Calculated properties

Task: estimate the r²SCAN on r²SCAN+rVV10 geometries result for one N2 molecule in a-LaAlO3 (at one cell's bottleneck, in a ring of 5 Al and 5 O atoms, centred 1.68 Å from the nearest atom of the undisturbed glass, closest contact N to O 2.39 Å) (remark: not checked against measurements; a learned potential made the glass; bonds of the glass change).
Answer: bottleneck energy of the easiest permeation path through the glass, relative to the permeant in vacuum 2.93 eV and energy barrier for diffusion along the easiest path through the glass (highest point minus lowest-energy site) 1.98 eV

Task: estimate the rev-vdW-DF2 on r²SCAN+rVV10 geometries result for one triplet O2 molecule in a-Sc2O3 (remark: not checked against measurements; a learned potential made the glass; the search can miss sites where the gas takes an electron or reacts; for the intact gas, which may also react with the glass; may be too low, as a cell with no path isn't counted; in some cells what the saddle joins is unconfirmed, or the gas is partly an ion, which semilocal DFT favours, or some of the gas's spin passes to the glass, or a lower path may be missing, or the top is approximate, as no saddle converged, or one of the path's saddles is unconfirmed, so the barrier may be too low).
Answer: gas permeation barrier, taken as the maximum insertion energy along the easiest path through the glass with respect to the free gas (median of 4 supercells) 3.67 eV and overall diffusion barrier along the optimal minimum-energy path (MEP) through the glass, referenced to the lowest-energy site (4-cell median) 2.52 eV

Q: What does r²SCAN on r²SCAN+rVV10 geometries give for one He atom in a-SnO2 (at one cell's bottleneck, in a ring of 5 Sn and 5 O atoms, centred 1.83 Å from the nearest atom of the undisturbed glass, closest contact He to O 2.13 Å) (remark: not checked against measurements; a learned potential made the glass)?
A: The bottleneck energy of the easiest permeation path through the glass, relative to the permeant in vacuum is 1.14 eV and the energy barrier for diffusion along the easiest path through the glass (highest point minus lowest-energy site) is 0.96 eV.

Q: What does rev-vdW-DF2 on r²SCAN+rVV10 geometries give for one HCl molecule in amorphous GeSe2 (at one cell's bottleneck, in a ring of 10 Ge and 10 Se atoms, centred 2.49 Å from the nearest atom of the undisturbed glass, closest contact H to Se 2.03 Å) (remark: not checked against measurements; a learned potential made the glass)?
A: The bottleneck energy of the easiest permeation path through the glass, relative to the permeant in vacuum is 0.13 eV and the energy barrier for diffusion along the easiest path through the glass (highest point minus lowest-energy site) is 0.59 eV.

Q: What does rev-vdW-DF2 on r²SCAN+rVV10 geometries give for one HF molecule in a-GeS2 (closest guest–host pair H···S at 2.01 Å, in one cell's bottleneck centred 2.38 Å from the nearest atom of the glass without the guest) (remark: not checked against measurements; a learned potential made the glass)?
A: The bottleneck energy of the easiest permeation path through the glass, relative to the permeant in vacuum is -0.01 eV and the energy barrier for diffusion along the easiest path through the glass (highest point minus lowest-energy site) is 0.43 eV.

Task: estimate the r²SCAN+rVV10 result for one Ar atom in a-Y2Si2O7 (at one cell's bottleneck, in a ring of 3 Y, 3 Si and 6 O atoms, centred 1.81 Å from the nearest atom of the undisturbed glass, closest contact Ar to O 2.54 Å) (remark: not checked against measurements; a learned potential made the glass; bonds of the glass change).
Answer: bottleneck energy of the easiest permeation path through the glass, relative to the permeant in vacuum 3.99 eV, energy barrier for diffusion along the easiest path through the glass (highest point minus lowest-energy site) 3.71 eV and ZPVE contribution to the permeation energy barrier 0.03 eV

Task: estimate the r²SCAN+rVV10 result for one He atom in a-As2Se3 (closest guest–host pair He···As at 2.77 Å, in one cell's bottleneck centred 2.47 Å from the nearest atom of the glass without the guest) (remark: not checked against measurements; a learned potential made the glass).
Answer: bottleneck energy of the easiest permeation path through the glass, relative to the permeant in vacuum 0.33 eV, energy barrier for diffusion along the easiest path through the glass (highest point minus lowest-energy site) 0.34 eV and ZPVE contribution to the permeation energy barrier 0.04 eV

Q: What does rev-vdW-DF2 on r²SCAN+rVV10 geometries give for one He atom in amorphous Hf2Si2O5N2 (remark: not checked against measurements; a learned potential made the glass)?
A: The gas permeation barrier, taken as the maximum insertion energy along the easiest path through the glass with respect to the free gas (median of 5 supercells) is 0.92 eV.

Q: What does PBE0-D3(BJ) on r²SCAN+rVV10 geometries give for one Ar atom in amorphous ZrSiO4 (remark: not checked against measurements; a learned potential made the glass)?
A: The gas permeation barrier, taken as the maximum insertion energy along the easiest path through the glass with respect to the free gas (median of 5 supercells) is 2.47 eV and the overall diffusion barrier along the optimal minimum-energy path (MEP) through the glass, referenced to the lowest-energy site (5-cell median) is 2.34 eV.

Task: estimate the r²SCAN on r²SCAN+rVV10 geometries result for one He atom in BSG dielectric containing four boron atoms per 15 silicon atoms (represented by Si30B8O72) (at one cell's bottleneck, in a ring of 8 Si, 3 B and 11 O atoms, centred 1.99 Å from the nearest atom of the undisturbed glass, closest contact He to O 2.34 Å) (remark: not checked against measurements; the glass is a bond-switching model).
Answer: bottleneck energy of the easiest permeation path through the glass, relative to the permeant in vacuum 0.25 eV and energy barrier for diffusion along the easiest path through the glass (highest point minus lowest-energy site) 0.26 eV

Task: estimate the rev-vdW-DF2 on r²SCAN+rVV10 geometries result for one triplet O2 molecule in a-CaMgSi2O6 (at one cell's bottleneck, in a ring of 2 Ca, 1 Mg, 3 Si and 6 O atoms, centred 1.74 Å from the nearest atom of the undisturbed glass, closest contact O to O 2.30 Å) (remark: not checked against measurements; a learned potential made the glass; bonds of the glass change; the search can miss sites where the gas takes an electron or reacts; a lower path may be missing).
Answer: bottleneck energy of the easiest permeation path through the glass, relative to the permeant in vacuum 2.76 eV and energy barrier for diffusion along the easiest path through the glass (highest point minus lowest-energy site) 2.31 eV